Calculated properties

## CoNbGe2 (P4/nmm), (100) surface, 12.9 Å film
HSE06 results
E_vac − E_F: 4.45 eV

## Ge1 Mg1 N2 (#14), (010)-oriented surface, 9.8 Å thick
HSE06 results
average distance from each atom to its closest neighbor: 1.867 Å
geometric slab thickness excluding atomic radii: 8.220 Å
shortest interatomic distance d_min: 1.724 Å

## SrCaSn (F-43m), (110) surface, 10.9 Å film
r2SCAN results
surface energy γ: 0.61 J m-2

## Pd3Ni7 (P-6m2)
BEEF-vdW results
average DOS within approximately ±0.4 eV of the Fermi level: 1.608 states/eV per atom
spin polarisation of the electronic states near the Fermi level: -61.73 %
maximum site-projected spin moment: 0.736 Bohr magnetons

## Co2 La1 Zn5 (#71), (010)-oriented surface, 7.2 Å thick
BEEF-vdW results
E_vac − E_F: 4.19 eV

## CsPo (P63/mmc), (11-20) surface, 9.3 Å film
PBEsol results
remark: doubtful
E_vac − E_F: 3.16 eV

## Ba2 O6 Se1 Sr1 (#225)
HSE06 results
calculated min. direct gap: 4.768 eV

## Cl6 I1 Se6 W1 (#2), substitutional S impurity at the Se site (SSe) (site 3 of 3), 1 in every 12 substituted
rVV10 results
substitution energy: -0.12 eV

## Al2 Mo1 Nb1 (#99)
SevenNet-l3i5 (machine-learned potential) results
Hill-averaged shear modulus G_H: 53.65 GPa
aggregate Young's modulus Y (VRH): 144.8 GPa
mixing enthalpy with respect to P4/nmm MoAl and P4/nmm NbAl: -45.46 meV atom⁻¹
Poisson's ratio (Voigt–Reuss–Hill average): 0.350
polycrystalline P-wave velocity: 6.089 km/s
v_t (polycrystal): 2.925 km/s

## Al1 Cu5 P1 (#123), substitutional Se impurity at the P site (SeP), 1 in every 4 substituted
LDA results
average DOS within approximately ±0.4 eV of the Fermi level: 0.318 states/eV per atom

## B2 Fe1 In1 O6 (#148), substitutional Mg impurity at the In site (MgIn), 1 in every 7 substituted
r2SCAN results
remark: not the ground state
substitution energy: -0.60 eV

## L12 Ni3Ge, substitutional Sb impurity at the Ni site (SbNi), 16.7% Sb doping
HISS results
average DOS within approximately ±0.4 eV of the Fermi level: 0.360 states/eV per atom

## Ag7 Co1 (#69)
HSE12s results
magnetic moment per atom: 0.25 μ_B/atom

## wurtzite-stannite MgCu2SiSe4, substitutional Ni impurity at the Cu site (NiCu), 1 in every 8 substituted
HSE06 results
substitution energy: -0.08 eV

## Pt1 S4 Se3 Y8 (#166), neutral vacancy on the Se sublattice (VSe), 32-atom cell, μ_i = μ_i(pure element)
SevenNet-0 (machine-learned potential) results
defect formation energy: 4.18 eV

## Pb3 S2 Se2 Sn1 (#25), neutral vacancy on the Pb sublattice (VPb) (site 2 of 3), 32-atom cell, μ_i = μ_i(pure element)
r2SCAN results
defect formation energy: 2.21 eV

## CrAl8 (I4/mmm)
HSE06 results
calculated E_gap: 0.00 eV

## H1 Pd3 Tl1 (#221), neutral vacancy on the H sublattice (VH), 40 atoms/cell
SCAN results
average DOS within approximately ±0.4 eV of the Fermi level: 0.292 states/eV per atom

## C1 Si7 (#6), substitutional P impurity at the Si site (PSi) (site 5 of 7), 7.14% P doping
HSE06 results
average DOS within approximately ±0.4 eV of the Fermi level: 0.165 states/eV per atom

## Be3ZnO4 (I-42m), (100) surface, 6.0 Å film
HSE06 results
electron affinity: 5.75 eV

## C3 N4 Zr7 (#12), substitutional S impurity at the N site (SN) (site 1 of 2), 1 in every 12 substituted
HSE06 results
average DOS within approximately ±0.4 eV of the Fermi level: 0.218 states/eV per atom

## La2 Mg1 Y1 (#119), (100)-oriented surface, 12.3 Å thick
LDA+SOC results
average DOS within approximately ±0.2 eV of the Fermi level: 1.532 states/eV per atom

## Al1 N2 Y1 (#115), neutral vacancy on the Y sublattice (VY), 32 atoms/cell
HSE06 results
average outward displacement of the defect's nearest neighbors: 0.179 Å
maximum atomic displacement in the host lattice: 0.347 Å

## RbAuBr4 (P21/c), (001) surface, 17.5 Å film
HSE06 results
surface energy γ: 0.05 J m-2